Crystal	Space group	System	observed	Theory	Remark	Result
(010) SnGe3Se3Te surface	#8	slab thickness = 8.1 Å	-	r2SCAN	-	CBM depth below vacuum 3.97 eV
Hf2ZrSn2Se10	#2	point defect V_Se^{0} (next to 1 Sn and 2 Zr), 30-atom host supercell, chemical potentials taken from the elemental phases	-	LDA	doubtful: it includes the strain energy of another functional's geometry	energy of formation 1.29 eV
(100) Ag2GeTe3 surface	#44	slab thickness = 8.9 Å	bulk Ag2GeTe3 (phase not stated): band gap = 0.25 eV (existence of the compound disputed)	HSE06	-	computed band gap Eg 1.04 eV
(100) ordered InP0.6As0.4 surface	#5	slab thickness = 9.4 Å	-	SevenNet-l3i5+D3(BJ) (machine-learned potential)	-	specific surface energy 0.88 J/m2
TiZnGa	P-6m2	-	-	r2SCAN+SOC	-	average volume per atom 15.1 Å3/atom
(110) HfFeRhAl surface	#216	slab thickness = 10.8 Å	-	PBEsol	-	near-Fermi-level density of states (DOS, window half-width ≈ 0.2 eV) 0.622 states/eV per atom; spin polarization near EF -32.68 %; largest local spin magnetic moment μ_spin 1.575 μB
V3Ir	Fm-3m	(110) surface, 8.4 Å film	-	HISS+SOC	-	work function Φ 4.90 eV
PdAuSn	I4mm	Cd substituting for Au, 1 in 9	-	PBEsol	-	near-Fermi-level density of states (DOS, window half-width ≈ 0.4 eV) 0.366 states/eV per atom
Ga2Al2TeSeS2	#6	-	-	PET-OMat-S+D3(BJ) (machine-learned potential)	-	excess enthalpy over a mechanical mixture of P3m1 GaAlTeS and P3m1 GaAlSeS 1.718 meV atom⁻¹
Sc5Ag4Cd	#123	-	-	vdW-DF2	-	computed band gap Eg 0.00 eV
(010) CaMg5Pt6 surface	#65	slab thickness = 19.1 Å	-	PBEsol	-	specific surface energy 1.59 J/m2
TiRuFeAl	F-43m	-	-	BEEF-vdW	-	near-Fermi-level density of states (DOS, window half-width ≈ 0.2 eV) 0.932 states/eV per atom; average Fermi velocity 2.486 10⁵ m/s; spin polarization near EF -55.88 %; largest local spin magnetic moment μ_spin 0.816 μB
Mo3SnS6Se2	#156	point defect Al_Sn, 1 of 4 replaced	-	HSE06	-	near-Fermi-level density of states (DOS, window half-width ≈ 0.4 eV) 0.087 states/eV per atom
UBN	Cmcm	(100) surface, 3.5 Å film	-	r2SCAN+SOC	-	near-Fermi-level density of states (DOS, window half-width ≈ 0.2 eV) 2.308 states/eV per atom
YbBi2O4Br	#123	point defect Bi_Yb^{0}, simulation box of 32 atoms	-	mTASK	-	near-Fermi-level density of states (DOS, window half-width ≈ 0.4 eV) 0.260 states/eV per atom
(100) LaMnRuP2 surface	#119	slab thickness = 4.0 Å	-	PBEsol+SOC	-	net magnetic moment μ 0.39 μ_B/atom